Formula & Symmetry & System & Theory & Remark & Result \\
\hline
antiperovskite La₃InO & - & - & r2SCAN+rVV10 & - & K0 73 GPa \\
B-type Dy₂O₃(201̄) surface & - & - & r2SCAN & 4f levels left out & IP 6.45 eV \\
ε-Ag2V4O11 & C2/m & gap: HSE06, wavelength: 589, thickness: 500 & r2SCAN+D4 with independent particles and HSE06's gap, at long wavelengths & - & static refractive index in the independent-particle approximation 2.51; Δn(ω→0) in the IPA 0.111 \\
Cu3MgV4O14 & P1 & - & Boltzmann equation in the hybrid HSE06 & without scattering by spins & ratio of largest to smallest principal lattice thermal conductivity at 300 K from the phonon Boltzmann equation at the HSE06 level 2.34; lowest principal lattice thermal conductivity (LTC) at 300 K from an HSE06 phonon BTE calculation 1.08 W/m·K; directionally averaged HSE06 κL at 300 K 1.93 W/m·K \\
Mg₂SbN₃ & C2/m, #12 & temperature: 600, bands: hse06, carriers: holes, doping: 19 & derived from AMSET without the carriers' screening of phonons (r2SCAN's bands fitted to HSE06's, with spin-orbit coupling), and from the phonons' Boltzmann equation (r2SCAN) & - & peak p-type ZT at 600 K with the lattice thermal conductivity scaled from 300 K 0.177 \\
Fe8Ir & I4/mmm & - & r2SCAN & - & ratio of the second-largest to the largest principal plasma energy 0.92; solar absorptance of a flat surface 39 %; visible light transmittance of a film 10 nm thick 23 %; localized surface plasmon resonance quality factor −ε1/ε2 at 633 nm 0.09; reflectivity at 633 nm 56 %; polarization-dependent reflectance difference (633 nm) 3 points \\
lithium manganese nitride LiMnN₂ & I4̄2d, #122 & - & r2SCAN & - & shear modulus μ 51 GPa; Young's modulus 131 GPa \\
Tm₂O₂(CN₂) & P3̄m1, #164 & temperature: 300 & HSE06 & - & lattice contribution to the thermal conductivity at 300 K, maximum over all directions (Boltzmann transport, HSE06) 9.19 W/m·K; direction-averaged LTC in the isotopically pure limit at 300 K (phonon BTE at the HSE06 level) 8.26 W/m·K; relative weight of the four-phonon channel in the scattering of phonons that carry heat, from HSE06-based Boltzmann transport at 300 K 10.9 %; HSE06 BTE mean free path Λ50 at 50% thermal conductivity accumulation at 300 K 28.1 nm; phonon thermal conductivity along a at 300 K from the BTE with HSE06 force constants 9.19 W/m·K; HSE06 phonon thermal conductivity in the b direction at 300 K from Boltzmann transport theory 9.19 W/m·K \\
foordite SnNb₂O₆ & - & - & r2SCAN & - & enthalpy of formation -2.59 eV/atom \\
thorium tantalum carbide ThTaC₂ & Pnma, #62 & - & r2SCAN & - & V/N 15.0 Å³ per atom \\
titanium tantalum selenide TiTaSe & P4/nmm, #129 & - & PBEsol & - & shear modulus μ 50 GPa; Young's modulus 122 GPa \\
indium vanadium oxide In₂V₂O₇ & C2/m, #12 & - & HSE06, on the structure from r2SCAN+U & - & optical permittivity ε_opt 7.98 \\
Sc2ZrCo9 & R-3m & (02-21) surface & r2SCAN & - & surface energy 2.16 J m⁻² \\
niobium selenide Nb₂Se & C2/m, #12 & - & r2SCAN & - & ratio of the second-largest to the largest principal plasma energy 0.89; solar absorptance of a flat surface 43 %; visible light transmittance of a film 200 nm thick 0.00 %; localized surface plasmon resonance quality factor −ε1/ε2 at 555 nm 0.00; reflectivity at 555 nm 53 %; polarization-dependent reflectance difference (555 nm) 4 points \\
copper molybdenum oxide Cu₂MoO₅ & C2/m, #12 & - & HSE06 & - & calculated energy gap 3.07 eV \\
lithium zirconium antimonide LiZr₂Sb₃ & P4̄m2, #115 & (112) surface & r2SCAN+rVV10 & - & WF 4.06 eV \\